GGA-PBEsol gives Y5CuTe4 in I4/m, #87 a DOS within ~0.4 eV of E_F of 0.564 states/eV per atom.
r²SCAN predicts that HfSnTe2 in P4mm, #99 has a DOS within ~0.4 eV of E_F of 0.620 states/eV per atom.
LDA gives Fe3Ni in Fm-3m a DOS within ~0.4 eV of E_F of 1.332 states/eV per atom, a spin polarization P close to the Fermi level of -36.24 %, a maximum atom-resolved spin moment of 2.482 μ_B, an E_MCA (positive: easy axis, negative: easy plane) of 0.000 meV/atom, a MAE per unit volume (positive for easy-axis anisotropy) of 0.000 MJ/m³ and an orbital magnetic moment of the most magnetic element of 0.051 μ_B.
r²SCAN gives Nb3O2N in P4/mmm, #123 a DOS within ~0.4 eV of E_F of 0.213 states/eV per atom and a NbO–NbN mixing energy (Pm-3m endmembers as reference) of -113.8 meV/atom.
r²SCAN gives Ba2SrPd4Sn3 in P-4m2, #115 a DOS within ~0.4 eV of E_F of 0.579 states/eV per atom.
r²SCAN predicts that silver at the iron position (Ag_{Fe}) in MnFe2Co3Ni6 in P2/m, #10 (1 of 4 replaced) has a DOS within ~0.4 eV of E_F of 0.765 states/eV per atom, a spin polarization P close to the Fermi level of -58.35 %, a total spin moment m_s of the cell of 34.64 μ_B and a maximum atom-resolved spin moment of 3.517 μ_B.
HSE gives Y2HfP3 in I4/mmm a DOS within ~0.4 eV of E_F of 0.230 states/eV per atom.
r²SCAN gives MgZrIrCo in F-43m a DOS within ~0.4 eV of E_F of 0.355 states/eV per atom.
BLYP predicts that silver at the palladium position (Ag_{Pd}) in Sr2PdNiAs4 in Pm, #6 (1 of 4 replaced) (remark: doubtful: the average over energy may be far from the value at the Fermi level itself, and can even change the other way) has a DOS within ~0.4 eV of E_F of 0.417 states/eV per atom.
r²SCAN predicts that the neutral silicon vacancy (V_{Si}) (site 9 of 11) in Ge3Si11C2 in P1, #1 (32-atom supercell) has a DOS within ~0.4 eV of E_F of 0.142 states/eV per atom.
SOGGA gives YRhBi2 in C2/m, #12 (remark: doubtful: the cells may differ in a second way, such as a distortion that only some of them made, so their differences needn't come from the stated change) a DOS within ~0.4 eV of E_F of 0.715 states/eV per atom.
GGA-PBEsol predicts that indium at the silver position (In_{Ag}) in SrAu2Ag2 in I4/mmm, #139 (1 of 10 replaced) has a DOS within ~0.4 eV of E_F of 0.376 states/eV per atom.
GGA-PBEsol gives antimony at the platinum position (Sb_{Pt}) in fluorite-type PtAl2 (1 of 16 replaced) a DOS within ~0.4 eV of E_F of 0.364 states/eV per atom.
SCAN+rVV10 predicts that Hf6RuGa2 in P-62m, #189 has a DOS within ~0.4 eV of E_F of 0.931 states/eV per atom.
r²SCAN predicts that Ni15In4Sn in P4/mmm, #123 has a DOS within ~0.4 eV of E_F of 0.722 states/eV per atom, a spin polarization P close to the Fermi level of -48.16 % and a maximum atom-resolved spin moment of 0.360 μ_B.
HSE predicts that ScPt5Pd2 in C2/m, #12 has a DOS within ~0.4 eV of E_F of 0.657 states/eV per atom.